Calculated properties

r2SCAN predicts that the (02-21) surface plane of Ge4Ni6Sc (R-3m) (remark: perhaps lowered by a distortion) has a surface energy γ of 1.3 J m⁻². r2SCAN+D4 predicts that the (010) surface of Pr3P2 (C2/m) has a surface energy γ of 1.0 J m⁻². r2SCAN predicts that the (112) surface plane of CrMg15S16 (I4/mmm) has a surface energy γ of 1.1 J m⁻². r2SCAN+rVV10 gives the (0001) surface plane of HfHgS2 (P2/m) (another cut) a surface energy γ of 0.3 J m⁻². r2SCAN gives the (100) surface of Cs2MnS2 (Ibam) a surface energy γ of 0.2 J m⁻². r2SCAN+rVV10 gives the (101) surface plane of In3S6Sb (P21/m) (another cut) a surface energy γ of 0.3 J m⁻². r2SCAN gives the (011) surface of Y12Ag5In (Immm) a surface energy γ of 1.1 J m⁻². r2SCAN+rVV10 gives the (100) surface plane of half-Heusler hafnium nickel tin (F-43m) (no spin) a surface energy γ of 2.3 J m⁻².